{"formula": "layered hexagonal phase of Al0.67Sc0.33N with a gallium cation fraction of 16.7%, constrained to stay flat", "case": "epitaxially strained to the (0001) plane of the wurtzite phase at -1% biaxial strain, single Al24Sc16Ga8N48 SQS", "xc": "DFT-PBEsol", "remark": "not checked against measurements", "a-axis lattice parameter [angstrom]": 3.241, "unit-cell dimension along the c axis [angstrom]": 4.608}
{"formula": "gas-phase dissociative electron attachment e⁻ + V(NEtMe)2 → V(NEtMe) + NEtMe⁻", "xc": "ωB97M-V//ωB97X-D3(BJ)", "remark": "not checked against measurements", "minimum energy thermochemically required for the reaction at 0 K [eV]": 2.72}
{"formula": "non-crystalline Al2O3 with 7.2 surface OH groups per square nanometer", "case": "bis(ethylcyclopentadienyl)ruthenium adsorbed on a full inhibitor layer of ethanol (bound by EtOH + OH* → C2H5O* + H2O; 5.4 per nm²), less one molecule per cell,, in-plane cell area 1.11 nm², pressure of the gas 10 Pa", "xc": "transition-state theory on ωB97M-V//r2SCAN+rVV10", "remark": "not checked against measurements; one patch of a glass that a learned potential made; the slab has a lower form; with estimated vibrations", "log10 θeq of the intact molecule at 250 °C, neglecting reactions": -5.7}
{"formula": "amorphous SiO2 with 4.1 OH per nm²", "case": "reaction [C11H19O2]* + Hf(NMe2)4 → NMe2* + [C11H19O2]Hf(NMe2)3 (Hf(NMe2)4 = tetrakis(dimethylamido)hafnium) at a full inhibitor layer of 2,2,6,6-tetramethyl-3,5-heptanedione (enol) (bound by Hthd + OH* → C11H19O2* + H2O; 1.4 per nm²), 1.45 nm² cell, gas at 10 Pa", "xc": "transition-state theory on optB88-vdW//r2SCAN+rVV10", "remark": "not checked against measurements; a higher saddle may lie on the way; one patch of a glass that a learned potential made; the reference layer relaxed to a lower form; the slab has a lower form; with estimated vibrations", "log10 of the forward rate constant from the adsorbed state (s⁻¹) at 250 °C": -21.7}
{"formula": "rutile-type TiO2 with 1 Al on the Ti sublattice and 1 F on the O sublattice per 8-formula-unit cell", "case": "most stable configuration found, (110)-oriented film, 0% in-plane biaxial strain, Cm symmetry", "xc": "r2SCAN+rVV10", "remark": "not checked against measurements", "relative contribution of O orbitals to the VB edge": 0.96, "Ti contribution to the conduction band minimum": 0.93, "O contribution to the conduction band minimum": 0.06}
{"formula": "ZrO2:Sb (Pca2₁, 18.8% cation-site substitution, 4.69% of O sites vacant for charge balance)", "case": "zero stress, single Zr26Sb6O61 SQS, single domain, axis 1 ∥ long axis, axis 3 ∥ P (fluorite reference)", "xc": "DFT-PBEsol", "remark": "not checked against measurements", "elastic constant C11 [GPa]": 267, "elastic constant C22 [GPa]": 283, "elastic constant C33 [GPa]": 291, "elastic constant C23 [GPa]": 106, "elastic constant C13 [GPa]": 84, "elastic constant C12 [GPa]": 105}
{"formula": "AlMe3 adsorbed on GaN(10-10), with one OH on each top Ga and one H on each top N", "case": "coverage 1.01 per nm², intact", "xc": "HSE06-D3//r2SCAN+rVV10", "remark": "not checked against measurements", "adsorption energy relative to ½ Al2Me6 [eV]": -1.03}
{"formula": "reaction 5/3 Al(C2H5)3(g) + 1/2 [CoCl2]2(g) → CoAl(s) + 2/3 AlCl3(g) + 5 C2H4(g) + 5/2 H2(g)", "xc": "ωB97M-V with measured sublimation enthalpies and rev-vdW-DF2's formation energy of the solid", "remark": "this method missed its lab check", "reaction enthalpy ΔH at T = 298 K [eV]": 0.66}
{"formula": "a-InGaZnO (In:Ga:Zn = 2:1:3)", "case": "O atom (bonded to 2 In and 2 Zn; 3.03 Å from the defect) at interstitial H (charge -1; as H on metal; nearest metals In at 1.8 Å, In at 2.5 Å, In at 2.9 Å, In at 3.2 Å and Zn at 3.3 Å)", "xc": "DFT (r2SCAN)", "remark": "such values missed their lab check; a learned potential made the glass; usually not the lowest form at this charge", "¹⁷O NMR quadrupolar coupling parameter C_Q [MHz]": 2.00, "asymmetry parameter of the nuclear quadrupole interaction": 0.39}
{"formula": "bixbyite indium sesquioxide", "case": "Co_In defect, 1 × 10²⁰ cm⁻³ neutral defects on S6 indium sites", "xc": "r2SCAN + T-matrix and Boltzmann transport", "remark": "this method missed its lab check", "200 K lattice thermal conductivity [W/m·K]": 21.4, "400 K lattice thermal conductivity [W/m·K]": 9.31, "600 K lattice thermal conductivity [W/m·K]": 6.20}
{"formula": "ethylenediamine-promoted aqueous Si-Si hydrolysis in Si(SiH3)(OH)2-SiH3 (Si cluster model)", "case": "3 extra explicit H2O, [etchant] = 1 M, associative pathway", "xc": "ωB97M-V/C-PCM//B3LYP-D4", "remark": "this method missed its lab check", "Gibbs free energy change ΔG from the free reactants to the 3rd intermediate (bond broken, central atom bearing a new group) at 25 °C [kJ/mol]": 0.1, "ΔG(TS4) vs. separated reactants (H transfer, 25 °C) [kJ/mol]": 17.1, "Gibbs free energy change from the separated reactants to the product complex at 25 °C [kJ/mol]": -107.7}
{"formula": "an O vacancy near the interface of amorphous HfO2 on amorphous InGaZn4O7", "case": "5.5 Å into the amorphous InGaZn4O7 from interface 1, at a site bonded to 1 In + 3 Zn, Fermi level at the VBM of amorphous InGaZn4O7, against O2 molecules", "xc": "HISS", "remark": "one site in one model; not checked against measurements", "defect formation energy in charge state 0 [eV]": 4.17}
{"formula": "O vacancy with added N near the amorphous SiO2/amorphous InGaZnO4 interface (model 2)", "case": "0.4 Å from interface 1 on the amorphous SiO2 side", "xc": "HISS", "remark": "one site in one model; includes a wider rearrangement of the stack; not checked against measurements", "binding energy of N relative to a free N atom (positive if bound), charge state +1 before and after binding [eV]": 3.57, "binding energy of N relative to a free N atom (positive if bound), charge state 0 before and after binding [eV]": 3.95, "energy released on binding a free N atom, with the Fermi level at the valence-band maximum of amorphous InGaZnO4 [eV]": 1.32, "binding energy of N relative to a free N atom (positive if bound), Fermi level at midgap of amorphous InGaZnO4 [eV]": 3.29, "binding energy Eb referenced to an isolated N atom, positive for a bound state, for the Fermi level at the conduction band minimum of amorphous InGaZnO4 [eV]": 5.53}
{"formula": "amorphous InGaZnO4 of low density (5.53 g/cm³)", "case": "O atom (bonded to 2 In, 1 Ga and 1 Zn; 3.47 Å from the defect) at an O vacancy holding two H (charge +2; as one H on metal and a hydroxyl; the missing O was bonded to 3 In and 1 Ga; nearest metals Ga at 1.9 Å, In at 2.3 Å, In at 2.4 Å, In at 2.6 Å and In at 3.5 Å)", "xc": "HSE06 on r2SCAN geometries", "remark": "such values missed their lab check; a learned potential made the glass; includes a lasting rearrangement of the glass", "¹⁷O NMR quadrupolar coupling parameter C_Q [MHz]": 3.96}
{"formula": "2H-MoS2", "sg": "P63/mmc", "case": "N on S's site next to interstitial H, 2H polytype, at the measured lattice, charge 0, atom: Mo with 1 N at 2.09 Å and 5 S at 2.40 to 2.41 Å, 2.1 Å from the defect", "xc": "DFT (r2SCAN)", "Mo Bader charge q (ground state) [e]": 1.37, "Bader charge difference Δq of Mo (defective minus pristine crystal) [e]": 0.11}
{"formula": "a free-standing (110) film of 8 cation layers cut from cubic (fluorite, Fm-3m) CeO2", "case": "with 1 H2O taken up on each face per 42 Å² cell", "xc": "r2SCAN+rVV10", "remark": "not checked against measurements; sensitive to the arrangement of H", "ECN of cation layer 1 from the higher-vacuum-level face": 6.0, "ECN of cation layer 2 from the higher-vacuum-level face": 7.8, "ECN of cation layer 3 from the higher-vacuum-level face": 8.0, "ECN of cation layer 4 from the higher-vacuum-level face": 8.0, "ECN of cation layer 5 from the higher-vacuum-level face": 8.0, "ECN of cation layer 6 from the higher-vacuum-level face": 8.0}